DFT results

monoclinic intermetallic Co4NiPtAl6 (C2/m)
functional: r²SCAN
volume: 12.1 Å³/atom

SrCaSi4 (I-4m2), (100) surface, 8.6 Å film
functional: r²SCAN
surface energy: 0.84 J/m2

orthorhombic intermetallic Ti9Fe2Au16 (Imm2), middle pair
functional: OFR2
density of states within about 0.4 eV of the Fermi level: 0.455 states/eV per atom

triclinic In3N2P (P1), oxygen incorporated on the nitrogen sublattice (O_{N}) (site 3 of 4), 1 in 8
functional: optB86b-vdW
remark: doubtful: it includes the strain energy of another functional's geometry
substitution energy: -2.51 eV

MoAl (P4/nmm), (100) surface, 4.8 Å film
functional: HSEsol
remark: doubtful: it includes the strain energy of another functional's geometry
surface energy: 3.04 J/m2

trigonal La3Bi2S (lanthanum bismuth sulfide) (P-3m1), (11-20) facet, 4.5 Å film
functional: HISS
work function: 2.91 eV

monoclinic Al2InP2As (Cm), (010) facet, 8.0 Å film
functional: HSEsol
electron affinity: 3.98 eV

monoclinic Ni5Pt3Ge3Si5 (Cm), silver incorporated on the nickel sublattice (Ag_{Ni}) (next to 3 Ge, 3 Ni, 1 Pt and 3 Si), 1 in 10
functional: GGA-PBEsol
substitution energy: 2.12 eV

rhombohedral intermetallic Pd3NiGa4 (R3), zinc incorporated on the gallium sublattice (Zn_{Ga}) (next to 6 Ga, 1 Ni and 6 Pd), 6.25% Zn
functional: r²SCAN+rVV10
density of states within about 0.4 eV of the Fermi level: 0.337 states/eV per atom

tetragonal SnZnHg2S4 (tin zinc mercury sulfide) (P-42m)
functional: N12
mean electron effective mass: 0.46 m_e

Fe5Ni6Ge (iron nickel germanide), (001)-oriented film, about 10 Å thick (on the ordered crystal's own axes)
functional: GAM
work function: 4.32 eV

monoclinic ZrSnO4 (zirconium tin oxide) (C2/c), (110) facet, 9.2 Å film
functional: HISS
ionization energy: 7.67 eV

tetragonal intermetallic La2Cu2Ga (P4/mbm), zinc incorporated on the gallium sublattice (Zn_{Ga}), 1 in 6
functional: r²SCAN
density of states within about 0.4 eV of the Fermi level: 0.705 states/eV per atom

monoclinic Co4Ni4Si3Ge (Pm)
functional: r²SCAN
volume: 10.7 Å³/atom

monoclinic Zn2Hg2S3Se (Cm), neutral sulfur self-interstitial (S_{i}), 32-atom cell
functional: HSE
calculated widest gap near the Fermi level: 1.208 eV
calculated gap between filled and empty levels: 1.208 eV

c-Zr3N4 (I-43d), F substituting for N, 1 in 16
functional: HSE
substitution energy: -0.71 eV